Computed values

r2SCAN predicts that an O atom (bonded to 2 In and 2 Ga at 1.94 to 2.29 Å) in non-crystalline In–Ga–Zn oxide with [In]:[Ga]:[Zn] = 3:2:1 (defect-free, melt-quenched sample 7) (remark: such values missed their lab check; a learned potential made the glass) has a quadrupole coupling C_Q of ¹⁷O of -2.89 MHz and a field-gradient asymmetry η of 0.50.
optB86b-vdW on r2SCAN geometries gives dissolved Pt in Mo3Si (trimolybdenum silicide) in Pm-3n (chemical-potential range limited by precipitation of the pure elements or by vacancies forming spontaneously, without other compounds as competing phases) (remark: the same calculation in r2SCAN missed its lab check; this route is in doubt) an equilibrium activation energy of diffusion by Mo vacancies, from its most stable site (Mo-rich) of 5.49 eV and an equilibrium activation energy of diffusion by Mo vacancies, from its most stable site (Si-rich) of 3.46 eV.
r2SCAN predicts that an extra Ti atom in amorphous HfSiO4 (charge +2, mean over cells' lowest sites) (remark: a learned potential made the glass) has a Bader charge of Ti of 1.76 e and a net spin moment of 1.3 μB.
r2SCAN+rVV10 gives the band of the C-H stretch of CH3 bonded to N (the higher in wavenumber of 2 such; 2 modes per cell) at the reacting site before the step SiMe3* → SiMe2* + Me* (earlier: SiMe3(NMe2) dissociates at its bond to NMe2) on bare Ir(111) (1.0 nm² cell) a mean length of the stretching bonds of 1.096 Å and a Cartesian force constant between the bond's two atoms (along the bond) of 28.9 eV/Å².
r2SCAN predicts that P solute atom at the [1-10]-axis Σ3 symmetric tilt CSL boundary on the (112) plane of bcc W (0.74 nm² per solute atom) (remark: this method missed its lab check) has a segregation energy from a substitutional site in bulk W (negative if bound) (most stable site) of -0.73 eV.
rev-vdW-DF2 predicts that SiH3CH3* → CH3* + SiH3* on Ni/Si-terminated NiSi(111) with 2.6 Si/nm² preadsorbed (in-plane cell area 1.16 nm²) (remark: this method missed its lab check on clean surfaces' barriers; the clean surface was searched harder than the layer; it binds differently on the clean surface) has an energy of the transition state less that on the clean surface, both relative to the gas of 0.17 eV.
transition-state theory on rev-vdW-DF2//r2SCAN+rVV10 gives the reaction SiH3* → SiH2* + H* (decomposition of an adsorbed fragment; the group's H moves to a surface Ga atom that is two bonds from its site, and its Si atom bonds to a surface As atom that is three or more bonds from its site) at two bonded surface atoms (Ga-SiH3 and As-H) on GaAs (110) surface, otherwise clean (A = 1.35 nm² per surface cell) (remark: r2SCAN+rVV10 missed its lab check on barriers) a log10 of the rate constant of crossing the barrier in s⁻¹ (400 °C) of 4.9, a log10 of the rate constant of crossing the barrier in s⁻¹ (550 °C) of 6.2 and a log10 of the rate constant of crossing the barrier in s⁻¹ (700 °C) of 7.0.
r2SCAN+rVV10 gives isolated Sc atom on substrate-free 1H-WSe2 single layer with a same-side Se vacancy pair on nearest-neighbour sites of the upper face (remark: not checked against measurements) a barrier to pass through the sheet from where it lands (from above) of 3.41 eV and a barrier to pass through the sheet from where it lands (from below) of 0.98 eV.
ωB97M-V//ωB97X-D3(BJ) predicts that the gas-phase dissociation MgCpCl⁺ → MgCp⁺ + Cl (remark: not checked against measurements) has a dissociation energy at 0 K of 2.61 eV.
ωB97M-V//ωB97X-D3(BJ) gives the homogeneous gas-phase protolytic reaction between WF4I2 and HI producing WF3I3 and HF (remark: this method missed its lab check on activation energies) an activation enthalpy at 298 K (from separated reactants, singlet path) of 114.3 kJ/mol.
HSE06 predicts that the Ga_Si–Mn_i center in Si (silicon) (charge +1, spin 5/2, about C3v symmetry, nucleus: Si with 4 Si at 2.36 to 2.42 Å and 1 Mn at 2.82 Å, 2.82 Å from the atom with the most spin, mean of 3 alike) has a net spin on the atom (in its Voronoi cell) of 0.031 electrons, a net s spin on the atom (in its PAW sphere) of 0.002 electrons, a net p spin on the atom (in its PAW sphere) of 0.010 electrons and a net d spin on the atom (in its PAW sphere) of 0.002 electrons.
r2SCAN+rVV10 predicts that neodymium-doped ZrO2, antipolar orthorhombic phase (Pbca), 6.25% of cation sites doped, 1.56% of oxygen sites vacant as compensation (polar-phase (111) in-plane lattice, ε_∥ = -2%, this phase in its lowest-energy epitaxial orientation, single quasirandom Zr30Nd2O63 supercell) has a volume per cation site of 33.45 Å³ and a mean in-plane stress (positive if tensile) of -7.7 GPa.
r2SCAN gives self-trapped holes (a peroxide at charge +2) in amorphous InGaZnO4 (cooled at 270 K/ps) (remark: a learned potential made the glass; not checked against measurements, and a related check on crystals missed) a standard deviation over sites at the top of the valence band of the transition level (+2/0) of 0.17 eV and a standard deviation over sites at the top of the valence band of the transition level above valence band (+2/0) of 0.20 eV.
r2SCAN-D4/SMD//B3LYP-D4 gives the Si-N cleavage reaction in the SiN_x wet etch by aqueous H3PO4 (model cluster Si(NH2)3-NH2) (associative pathway, second alternative to the lowest one located, 4 additional explicit waters, etchant concentration 1 mol/L) (remark: this method missed its lab check; ωB97M-V's Si-N barriers are far below those from measured etch rates) a Gibbs energy barrier at 25 °C (largest rise from the reactants or any minimum reached first) of 50.5 kJ/mol.
rev-vdW-DF2//r2SCAN+rVV10 gives the etch step (*Ge)GeH2Cl + H2O(g) → *GeH + GeH2Cl(OH)(g) (H2O breaking the last Ge-Ge back bond) on H-terminated Ge(111) (one H per surface Ge atom) (simulation cell of 1.25 nm²) (remark: not checked against measurements) an adsorption energy before reaction (negative if bound) of -0.22 eV, a reaction energy (from the separated reactants to the separated products) of 0.45 eV, a reaction energy (from the separated reactants to the adsorbed products, before desorption) of 0.26 eV and a desorption energy of the gaseous product of 0.19 eV.
BEEF-vdW on rescaled rev-vdW-DF2 geometries predicts that diffusion of subsurface O toward the Al-terminated Al3Ti(110) surface (4 O adatoms per cell (5.7 nm⁻²), the most weakly bound one resurfacing from its preferred site at most 2.15 Å deep to its preferred surface site while the rest remain adsorbed) (remark: not checked against measurements; a lower minimum on the inner side makes the barrier from there higher; the highest saddle may be that of a move along the surface; the saddle leads to a state with another adatom moved; not the effective barrier, as the route passes a lower minimum that would trap the atom) has an energy of the saddle point relative to the starting site (without zero-point energy) of 0.26 eV.
ωB97M-V/C-PCM//B3LYP-D4 gives H3O⁺-assisted hydrolysis of SiF3–OSi(OH)3 (a cluster mimicking SiO2) at the Si–O bond in water (etchant 1 mol dm⁻³, 1 additional explicit solvent water, associative mechanism) (remark: this method missed its lab check; a lower path may exist; with so few waters the barrier may be far off) a Gibbs energy barrier at 25 °C (largest rise from the reactants or any minimum reached first) of 113.5 kJ/mol and a log10 of the Eyring rate per bond in s⁻¹ (25 °C, 1 mol/L of etchant) of -7.1.
RPBE + harmonic transition-state theory on rescaled r2SCAN geometries and vibrations predicts that interstitial Ar (Ar_i) diffusion in CoSi2 (cobalt disilicide) in Fm-3m (host Co pushed off its site and replaced by Ar in the relaxed initial state) (remark: not checked against measurements; the small cell strains the saddle, raising its energy; one saddle of the network is mostly a move of host atoms, with an assumed prefactor; an unconverged hop may be higher; a lower path may have been missed) has a log10 of the diffusivity in m²/s (100 °C) of -42.7, a log10 of the diffusivity in m²/s (400 °C) of -26.6, a log10 of the diffusivity in m²/s (800 °C) of -19.1, an activation energy of diffusion (Arrhenius slope at 400 °C) of 2.69 eV and a log10 of the diffusion prefactor D0 in m²/s (400 °C) of -6.5.
PBE0-D3(BJ)//ωB97X-D3(BJ) gives the gas-phase dissociative electron attachment e⁻ + Ge(hmds)(OH) → Ge(hmds)⁻ + OH (hmds: bis(trimethylsilyl)amido) (remark: not checked against measurements) a thermochemical threshold energy at 0 K of 3.35 eV.
r2SCAN predicts that Cu interface diffusion at the Rh(111) ∥ β-Si3N4(0001) CSL interface (commensurate 25:3 interface supercell, rotated 30°, Si3N4 strained 2%/2%) (remark: this method missed its lab check; an idealized interface) has an energy of the substitutional Cu above the most stable state of Cu there of 0.00 eV, an energy of the pair of substitutional Cu and a vacancy on Rh sites above the most stable state of Cu there of 0.88 eV and an energy of the Cu interstitial or interstitialcy above the most stable state of Cu there of 0.92 eV.
r2SCAN+rVV10//rev-vdW-DF2 predicts that the decomposition of SiH2I2* into SiHI2* and H* over Si-terminated C54 TiSi2(111) with CH3 preadsorbed at 10.3 × 10¹⁴ cm⁻² (in-plane cell area 1.36 nm²) (remark: the same calculation in rev-vdW-DF2 missed its lab check on clean surfaces' barriers; the layer has a lower arrangement that the search missed; the surface itself rearranges; counts from the reactant's rearranged layer; may include a further rebuilding of the surface; the barrier may be too low, as DFT didn't follow the whole path) has an energy of the transition state relative to the gas-phase reactant of 1.03 eV.
RPBE gives O diffusion along the coincidence interface of Cu(111) with N-terminated wurtzite AlN(000-1) (matched at 13:9 surface cells, rotated by 13.9°, AlN strained by -2.2% and -2.2%) (remark: the same calculation in r2SCAN missed its lab check; an idealized interface; some host atoms leave their sites in the lowest form; the cell's two interfaces act on each other across the thin layer) an energy of the interstitial O above the most stable state of O there of 0.09 eV.
r2SCAN-D4/SMD//B3LYP-D4 predicts that the aqueous cleavage of the Ta-N bond of TaO(OH)2-NHTaO(OH)2 (a cluster model of the oxidised surface of a nitride of Ta) by HF with H3O⁺ (3 further explicit waters, etchant at 1 mol/L, its parts already together, a path on which the metal first binds the new group) (remark: this method missed its lab check; includes the metal's uptake of water; the metal may hold too few waters; forms with a further bridge, which can be much lower, were left out) has a Gibbs energy of the reactant complex relative to the separated reactants (25 °C) of -127.3 kJ/mol and a Gibbs energy of the product complex relative to the separated reactants (25 °C) of -243.8 kJ/mol.
RPBE//rev-vdW-DF2 predicts that (CH3)3CNH2* → (CH3)3CNH* + H* on ethylbenzene-precovered Mo(110) (1.7 molecules/nm²) (1.75 nm² cell, PhEt: ethylbenzene) (remark: the barrier may be too high, as the path starts above the reactants' lowest state; the layer rearranges into a higher form than its reference, and a lower one may exist; the search may have missed a lower arrangement of the layer; the clean surface's cell may differ in width) has an energy of the transition state less that on the clean surface, both relative to the gas of 0.72 eV.